MgCd5Zn4Sn2 (I4/mmm) by r²SCAN+rVV10 (remark: doubtful: the cell and its end members may not have kept one structure) → energy of mixing ΔE_mix (reference states: Mg3Zn2Sn and Cd3Zn2Sn, both in space group P4/mmm) -2.150 meV atom⁻¹